Simulation summary

compound & system & theory & remark & quadrupole coupling constant C_Q of ¹¹⁵In [MHz] & electric field gradient asymmetry parameter \\
\hline
InGaZnO$_4$ with an amorphous structure & In atom (with a share of the trapped electrons; neighbours O at 2.10, 2.13, 2.15 and 2.20 Å; nearest metal Ga at 2.97 Å; 3.29 Å from the defect) at interstitial H (charge -1; as a hydroxyl; nearest metals Zn at 2.4 Å, Ga at 2.4 Å, Zn at 2.7 Å, In at 3.1 Å and In at 3.3 Å) & LAK on r²SCAN geometries & such values missed their lab check, which had only other elements; a learned potential made the glass; metals trap two of the electrons, and in HSE06 such forms are almost never as stable as charge +1; includes a lasting rearrangement of the glass & 240 & 0.25 \\